{"formula": "low-density a-InGaZnO4 (ρ = 5.24 g/cm³)", "case": "In atom (with a share of the trapped electrons; neighbours O at 2.15, 2.16, 2.21, 2.34 and 2.50 Å; nearest metal In at 3.04 Å; 3.4 Å from the defect) at an O vacancy holding one H (charge -1; as H on metal; the missing O was bonded to 1 In, 1 Ga and 1 Zn; nearest metals Ga at 1.8 Å, Zn at 2.1 Å, In at 2.3 Å, Zn at 2.9 Å and Zn at 3.2 Å)", "xc": "HSE06 ΔSCF on r2SCAN geometries", "remark": "not checked against measurements; a learned potential made the glass; it may ionize in a larger cell; metals trap two of the electrons, and in HSE06 such forms are almost never as stable as charge +1; without the cell's charged background, about 0.2 eV higher per unit of positive charge", "core-level In 3d binding-energy shift (relative to its element's mean in the defect-free film) [eV]": -0.59}